Computed values

HSE run on Na2CaHfTe4 in P2/m, at 2 GPa finished: calculated minimum direct energy gap = 0.772 eV
HSE run on Mg4SnS5 in Immm, orthorhombic finished: calculated minimum direct energy gap = 1.796 eV, hole effective mass m_h* harmonically averaged over directions = 0.238 m_e
optB88-vdW run on BaMgAsBr in P4/nmm, tetragonal finished: calculated minimum direct energy gap = 1.419 eV
TASK run on TiSi2-type RuAl2, -3% biaxial strain in the (001) plane, other dimensions held (remark: doubtful: the gap is so narrow that the bands may be crossed or inverted) finished: calculated minimum direct energy gap = 1.589 eV